{"compound": "OsNi2Si", "space_group": "Fm-3m", "method": "DFT (PBEsol)", "formation enthalpy [eV per atom]": 0.1}
{"compound": "Be5Hf", "space_group": "P6/mmm", "method": "PET-OMAD-S (machine-learned potential)", "formation enthalpy [eV per atom]": -0.2}
{"compound": "ordered MgHf0.5Ti0.5O3", "space_group": "Fm-3m", "method": "DFT (PBE)", "formation enthalpy [eV per atom]": -2.6}
{"compound": "ZrPtP2F2", "space_group": "Pm", "method": "PBE+D3(BJ)", "formation enthalpy [eV per atom]": -1.6}
{"compound": "Rb2SnBr3I3", "space_group": "Fmm2", "method": "PET-MAD-S 1.6 (machine-learned potential)", "formation enthalpy [eV per atom]": -1.3}
{"compound": "Ge3C", "space_group": "P2/m", "method": "DFT (PBE)", "formation enthalpy [eV per atom]": 0.5}
{"compound": "Ag2CuSn", "space_group": "P3m1", "method": "PBE+rVV10L", "remark": "doubtful: it includes the strain energy of another functional's geometry", "formation enthalpy [eV per atom]": 0.2}
{"compound": "ordered SnSe0.25S0.25Te0.5", "space_group": "P4/mmm", "method": "DFT (PBEsol)", "formation enthalpy [eV per atom]": -0.3}
{"compound": "PtSn4", "space_group": "Ccce", "method": "DFT (PBEsol)", "formation enthalpy [eV per atom]": -0.4}
{"compound": "NaTiO2", "space_group": "R3m", "method": "r2SCAN meta-GGA", "formation enthalpy [eV per atom]": -2.6}
{"compound": "Ta6BSi2", "space_group": "P-62m", "method": "PET-OMat-S (machine-learned potential)", "formation enthalpy [eV per atom]": -0.5}
{"compound": "CsWN2F", "space_group": "P4/mmm", "method": "r2SCAN meta-GGA", "formation enthalpy [eV per atom]": -0.7}
{"compound": "Ti2RhAl3", "space_group": "Pmm2", "method": "DFT (PBEsol)", "formation enthalpy [eV per atom]": -0.5}
{"compound": "ordered Ta0.2Nb0.8N", "space_group": "R-3m", "method": "DFT (PBEsol)", "remark": "doubtful: it includes the strain energy of another functional's geometry", "formation enthalpy [eV per atom]": -1.2}
{"compound": "HfTi2VO8", "space_group": "P2", "method": "rSCAN", "remark": "doubtful: it includes the strain energy of another functional's geometry", "formation enthalpy [eV per atom]": -3.3}
{"compound": "spinel cobalt chromite", "space_group": "Fd-3m", "method": "DFT (PBE)", "remark": "doubtful: it includes the strain energy of another functional's geometry", "formation enthalpy [eV per atom]": -1.7, "measured": "formation enthalpy -342.1 kcal/mol (298 K)"}